self-trapped holes (a peroxide at charge +2) in amorphous In-Ga-Zn oxide (In:Ga:Zn = 5:1:6) was studied in HSE06 (relaxed in HSE06) (remark: a learned potential made the glass; not checked against measurements, and a related check on crystals missed), where its standard deviation over sites at the top of the valence band of the effective correlation energy U equals 0.25 eV.